Calculated properties

At the r2SCAN+rVV10 level, a Cl atom (bonded to Hf; one of 4 alike) of intact adsorbed HfCl4 on fluorinated anatase TiO2(101), with 5.2 terminal F and 5.2 bridging F per nm² (coverage 0.86 per nm²) shows a bond distance R(Cl–Hf) of 2.33 Å and a height along the surface normal, measured from the adsorbate-free slab's topmost heavy atom of 2.5 Å.
According to r2SCAN+rVV10, a Cl atom (bonded to Hf of the surface) of reacted HCl (split into Cl (on Hf) and H (on O)) on bare a-HfO2 (at a coverage of 0.84/nm²) (remark: one small patch, and a learned potential made the glass; other products may be lower) has an adsorbate–substrate bond distance d(Cl–Hf) of 2.39 Å and a height along the surface normal, measured from the adsorbate-free slab's topmost heavy atom of 0.5 Å.